DFT results

(001)-oriented AgAlP2Se6 surface (space group C2, no. 5)
functional: the study of adsorption in HSE06 (starting from r²SCAN+rVV10's structures)
adsorption energy of CO by HSE06: 0.01 eV

(110)-oriented zinc-blende magnesium telluride surface, slab: large
functional: the study of adsorption in HSE06 (starting from r²SCAN+rVV10's structures)
adsorption energy of CO by HSE06: -0.37 eV

(100)-oriented Na2InAlTe4 surface (space group I-4, no. 82)
functional: the study of adsorption in HSE06 (starting from r²SCAN's structures)
adsorption energy of CO by HSE06: -0.15 eV

(100)-oriented Ag2CdGeTe2Se2 surface (space group C2, no. 5)
functional: the study of adsorption in HSE06 (starting from r²SCAN+rVV10's structures)
adsorption energy of CO by HSE06: -0.08 eV